BiTiZr2 [Cmcm], -2.25% axial strain in the [001] direction
functional: DFT-PBEsol
longest Zr bond length in the first coordination shell: 3.380 Å
mean lateral strain ε_lat: 1.075 %

Se10Sn3Zr2 [C2/m], -1.6% axial strain in the [010] direction
functional: r2SCAN+D3(BJ)
longest Zr bond length in the first coordination shell: 2.788 Å
mean lateral strain ε_lat: 0.392 %

B2Ti3Zr [P-1], biaxial ε∥ = +1.5%, (100) plane
functional: DFT-r2SCAN
longest Zr bond length in the first coordination shell: 2.567 Å
perpendicular strain ε⊥ along the (100) normal: -0.623 %

AgLaNZr [Cmcm], biaxial ε∥ = +1%, (100) plane
functional: DFT-r2SCAN
longest Zr bond length in the first coordination shell: 2.305 Å
perpendicular strain ε⊥ along the (100) normal: -0.745 %

CoGeZr2 [P2_1/m], biaxial ε∥ = -1%, (010) plane
functional: DFT-r2SCAN
longest Zr bond length in the first coordination shell: 3.013 Å
perpendicular strain ε⊥ along the (010) normal: 1.108 %

AsSe5Zr4 [C2/m], biaxial ε∥ = -2.4%, (001) plane
functional: DFT-r2SCAN
longest Zr bond length in the first coordination shell: 2.754 Å
perpendicular strain ε⊥ along the (001) normal: 1.711 %

Zr10CrW [P-1]
functional: DFT-r2SCAN
remark: doubtful: the result may have an error that comes from the set-up or the analysis
longest Zr bond length in the first coordination shell: 3.714 Å

NbSe4Zr [P2/m], +3% axial strain in the [001] direction
functional: r2SCAN+rVV10
longest Zr bond length in the first coordination shell: 2.709 Å
mean lateral strain ε_lat: -0.568 %

NiOZr3 [Cmcm], biaxial ε∥ = -2%, (001) plane
functional: DFT-r2SCAN
longest Zr bond length in the first coordination shell: 2.338 Å
perpendicular strain ε⊥ along the (001) normal: 1.518 %

Nb2PtZr [Ama2], under 3 GPa
functional: DFT-r2SCAN
longest Zr bond length in the first coordination shell: 3.233 Å
(V − V0)/V0: -1.508 %

CoGeZr [Pnma], +2% axial strain in the [010] direction
functional: DFT-r2SCAN
longest Zr bond length in the first coordination shell: 3.510 Å
mean lateral strain ε_lat: -0.611 %

Se4TiZr [P2/m], biaxial ε∥ = -3%, (001) plane
functional: r2SCAN+D3(BJ)
longest Zr bond length in the first coordination shell: 2.672 Å
perpendicular strain ε⊥ along the (001) normal: 1.013 %

N2TiZr [C2/m], +1.6% axial strain in the [010] direction
functional: DFT-r2SCAN
longest Zr bond length in the first coordination shell: 2.299 Å
mean lateral strain ε_lat: -0.397 %

Zr2WTiTe8 [C2/m], -3% biaxial strain in the (100) plane
functional: r2SCAN+rVV10
longest Zr bond length in the first coordination shell: 2.873 Å
perpendicular strain ε⊥ along the (100) normal: 2.362 %

HfO8Ti2Zr [Cm], biaxial ε∥ = -0.8%, (001) plane
functional: DFT-r2SCAN
longest Zr bond length in the first coordination shell: 2.141 Å
perpendicular strain ε⊥ along the (001) normal: 0.773 %

PoSZr [Pnma]
functional: r2SCAN+D3(BJ)
longest Zr bond length in the first coordination shell: 2.543 Å

F8Ge2Zr [C2/m], +1% axial strain in the [010] direction
functional: r2SCAN+rVV10
longest Zr bond length in the first coordination shell: 2.037 Å
mean lateral strain ε_lat: -0.117 %

PZT 50/50 [Pmm2], biaxial ε∥ = -0.75%, (001) plane
functional: DFT-PBEsol
remark: doubtful
longest Zr bond length in the first coordination shell: 2.354 Å

zirconium pentatelluride [Cmcm]
functional: r2SCAN+D3(BJ)
longest Zr bond length in the first coordination shell: 2.998 Å

HfS2Te4Zr2 [Cm], biaxial ε∥ = +2.4%, (001) plane
functional: r2SCAN+D3(BJ)
longest Zr bond length in the first coordination shell: 2.933 Å
perpendicular strain ε⊥ along the (001) normal: -1.358 %

Al2BaO6Zr [P2_1/c], under 5 GPa
functional: DFT-r2SCAN
longest Zr bond length in the first coordination shell: 2.265 Å
(V − V0)/V0: -3.599 %

PtSe8TiZr2 [P2/m], under 4 GPa
functional: r2SCAN+D3(BJ)
longest Zr bond length in the first coordination shell: 2.664 Å
(V − V0)/V0: -8.636 %

HfTe6TiZr [Cm], -1% axial strain in the [010] direction
functional: r2SCAN+D3(BJ)
longest Zr bond length in the first coordination shell: 2.911 Å
mean lateral strain ε_lat: 0.232 %

Ir2SiZr [Cmcm], biaxial ε∥ = -0.75%, (010) plane
functional: DFT-r2SCAN
longest Zr bond length in the first coordination shell: 3.267 Å
perpendicular strain ε⊥ along the (010) normal: 0.677 %